unsupported (101) nanosheet comprising 5 cationic layers of t-HfO₂ (P42/nmc), indices w.r.t. 3.6×3.6×5.2 Å cell, 1×2 in-plane repeat, clean by one-shot HSE06 on r2SCAN+rVV10 orbitals and geometries (remark: not checked against measurements; it may have no barrier to the lower form; only metastable; the k-mesh can miss a band edge) -> electron affinity from the bulk CBM, averaged over both surfaces 1.97 eV
free-standing (011) slab of monoclinic (P21/c) Hf₀.₅Zr₀.₅O₂ with 5 cation layers, Hf planes alternating with Zr planes, no capping or adsorbates by r2SCAN+rVV10 (remark: not checked against measurements; the k-mesh can miss a band edge) -> electron affinity (E_vac − bulk E_C), higher-E_vac face 2.48 eV, bulk-referenced electron affinity (lower-vacuum-level side) 2.08 eV
unsupported (112) nanosheet comprising 8 cationic layers of t-ZrO₂ (P42/nmc), 3 O removed from each face of the 37 Å² slab cell with 2 F added for each one, indexed using cell edges of 3.6, 3.6 and 5.2 Å by one-shot HSE06 on r2SCAN+rVV10 orbitals and geometries (remark: not checked against measurements; it may have no barrier to the lower form; only metastable; the k-mesh can miss a band edge) -> electron affinity from the bulk CBM, averaged over both surfaces 4.76 eV